First-principles data

With PBE, we obtain for PdNi3 in C2/m (+2.4% uniaxial strain along [001]) a longest distance from Pd to its first shell of neighbours of 2.743 Å and a mean transverse strain of -0.858 %. With PBEsol, we obtain for Pd4GeSi in C2/m (-3.6% biaxial strain in the (001) plane) a longest distance from Pd to its first shell of neighbours of 3.153 Å and a strain normal to the (001) plane of 5.214 %. With PBE, we obtain for PdNi₂ in Immm a longest distance from Pd to its first shell of neighbours of 2.652 Å. With PBEsol, we obtain for PdNiSi₂ in P2₁/m (-0.5% equibiaxial strain in (001)) a longest distance from Pd to its first shell of neighbours of 2.839 Å and a strain normal to the (001) plane of 0.619 %. With PBEsol, we obtain for PtPdGe₂ in P2₁/m (-1.5% [010] uniaxial strain) a longest distance from Pd to its first shell of neighbours of 2.985 Å and a mean transverse strain of 0.601 %. With rVV10, we obtain for ZrPdS₄ in P2/m (-1.2% equibiaxial strain in (100)) a longest distance from Pd to its first shell of neighbours of 2.489 Å and a strain normal to the (100) plane of 1.127 %. Calculations on Ru₃PtPdNi in Pmm2 (+2% equibiaxial strain in (001)) with PBE yield a longest distance from Pd to its first shell of neighbours of 2.764 Å and a strain normal to the (001) plane of -1.697 %. With PBEsol, we obtain for FeCoPdCu in Pmmm (-3% equibiaxial strain in (001)) a longest distance from Pd to its first shell of neighbours of 2.641 Å and a strain normal to the (001) plane of 3.094 %. With PBEsol, we obtain for Pt₃PdSi₄ in Pmc2₁ (-0.5% [100] uniaxial strain) a longest distance from Pd to its first shell of neighbours of 2.897 Å and a mean transverse strain of 0.180 %. Calculations on Pd₂GeIn in C222 (at a pressure of 2.5 GPa) with r2SCAN yield a longest distance from Pd to its first shell of neighbours of 2.996 Å and a change in volume of -2.249 %. Calculations on PdS₂ in Pbca (-2.4% equibiaxial strain in (001)) with PBE+D3(BJ) yield a longest distance from Pd to its first shell of neighbours of 2.321 Å and a strain normal to the (001) plane of 4.994 %. With PBEsol, we obtain for PdSeS in P21/c (-0.8% biaxial strain in the (010) plane) a longest distance from Pd to its first shell of neighbours of 2.422 Å and a strain normal to the (010) plane of 1.579 %. Calculations on PtPdSi₂ in Pmc2₁ (-2% [001] uniaxial strain) with r2SCAN yield a longest distance from Pd to its first shell of neighbours of 2.935 Å and a mean transverse strain of 0.619 %. With r2SCAN, we obtain for Pd₃Au₃Sn₂ in Pmm2 (-1.6% equibiaxial strain in (001)) a longest distance from Pd to its first shell of neighbours of 3.052 Å and a strain normal to the (001) plane of 2.833 %. With PBEsol, we obtain for ordered PdGe₀.₄Si₀.₆ in C2/m (at a pressure of 4 GPa) a longest distance from Pd to its first shell of neighbours of 2.910 Å and a change in volume of -2.701 %. Calculations on Co₃Pd in Imm2 (-3.6% equibiaxial strain in (010)) with PBEsol yield a longest distance from Pd to its first shell of neighbours of 2.568 Å and a strain normal to the (010) plane of 2.275 %. With PBEsol, we obtain for PdP₂ in C2/c (+1.5% equibiaxial strain in (001)) a longest distance from Pd to its first shell of neighbours of 2.348 Å and a strain normal to the (001) plane of -1.441 %. Calculations on PdPb4 in Ccce (+1% uniaxial strain along [010]) with PBEsol yield a longest distance from Pd to its first shell of neighbours of 2.906 Å and a mean transverse strain of -0.348 %. Calculations on Fe₉CoPtPd in Pm (-0.8% [001] uniaxial strain) with PBEsol yield a longest distance from Pd to its first shell of neighbours of 3.052 Å and a mean transverse strain of 0.303 %. With PBEsol, we obtain for Pt₅PdGe₂Si in Amm2 (+1.6% equibiaxial strain in (001)) a longest distance from Pd to its first shell of neighbours of 2.891 Å and a strain normal to the (001) plane of -2.108 %. With PBEsol, we obtain for PdNiGe₂ in Pmn2₁ (+2% [001] uniaxial strain) a longest distance from Pd to its first shell of neighbours of 2.899 Å and a mean transverse strain of -0.700 %. Calculations on PdCdSi in Fmmm (at a pressure of 4.5 GPa) with PBEsol yield a longest distance from Pd to its first shell of neighbours of 2.725 Å and a change in volume of -3.283 %. With PBE, we obtain for PtPdNi2Si4 in Pm (+1% biaxial strain in the (001) plane) a longest distance from Pd to its first shell of neighbours of 2.848 Å and a strain normal to the (001) plane of -1.036 %. Calculations on Fe₂PtPd₃Ni₂ in Pmm2 (-0.8% equibiaxial strain in (001)) with PBEsol yield a longest distance from Pd to its first shell of neighbours of 2.744 Å and a strain normal to the (001) plane of 0.949 %.